First-principles data

formula & space group & system & method & remark & result \\
\hline
β-Si$_3$N$_4$ & P6$_3$/m & Au interstitial (Au$_{\mathrm{i}}$), +1 charge state, excluding phonon scattering by free carriers, isotropic average & HSE06 (partly with r2SCAN force constants) + T-matrix and Boltzmann transport & the same calculation in r2SCAN missed its lab check on dopants that give free carriers; the defect's scattering is probably a little low; this method makes the pure crystal's conductivity far too high & κ$_{lat}$(300 K) at a defect concentration of 1×10¹⁷ cm⁻³ 204 W/(m K); 300 K lattice thermal conductivity at a defect density of 1E18 cm-3 199 W/(m K); phononic thermal conductivity at room temperature with 1 × 10¹⁹ defects per cubic centimetre 176 W/(m K); κ$_L$ at room temperature with 1 × 10²⁰ defects/cm³ 117 W/(m K); lattice thermal conductivity at room temperature for a defect concentration of 1 × 10²¹ cm⁻³ 39.9 W/(m K) \\
zincite (ZnO) & - & Co incorporated on the Zn sublattice (CoZn), charge state 0, 3 unpaired spins, defect concentration 1e20 cm⁻³, isotropic average & PBEsol (partly with r2SCAN force constants) + T-matrix and Boltzmann transport & the same calculation in r2SCAN missed its lab check; leaves out scattering by the defect's spin or reorientation; the change in the bonds probably reaches beyond the atoms calculated; sensitive to a small gap between the defect's levels & LTC at room temperature with a 20 nm boundary MFP 10.2 W/(m K); LTC at room temperature with a 100 nm boundary MFP 20.1 W/(m K); LTC at room temperature with a 1000 nm boundary MFP 33.6 W/(m K) \\
bixbyite In2O3 & Ia-3 & Ni on In's site, S6-symmetric In site, charge -1, 2 unpaired electrons, no free-carrier scattering, 1e20 defects/cm³ & PBEsol (partly with r2SCAN force constants) + T-matrix and Boltzmann transport & the same calculation in r2SCAN missed its lab check on dopants that give free carriers; the defect's scattering is probably a little low; leaves out scattering by the defect's spin or reorientation & κ$_L$ (300 K, defect IFC perturbation only) 12.4 W/(m K) \\
3C-SiC & F-43m & Li on C's site, charge +1, 2 unpaired electrons, Li relaxed off the site, like an interstitial beside a vacancy, no free-carrier scattering & HSE06 (partly with r2SCAN force constants) + T-matrix and Boltzmann transport & the same calculation in r2SCAN missed its lab check on dopants that give free carriers; the defect's scattering is probably a little low; leaves out scattering by the defect's spin or reorientation; may not be converged in the phonon mesh; from a small supercell, whose images affect the defect strongly; rough, as a distortion around the defect is nearly unstable & κ$_{lat}$(300 K) at a defect concentration of 1×10¹⁷ cm⁻³ 523 W/(m K); 300 K lattice thermal conductivity at a defect density of 1E18 cm-3 456 W/(m K); phononic thermal conductivity at room temperature with 1 × 10¹⁹ defects per cubic centimetre 283 W/(m K); κ$_L$ at room temperature with 1 × 10²⁰ defects/cm³ 89.7 W/(m K) \\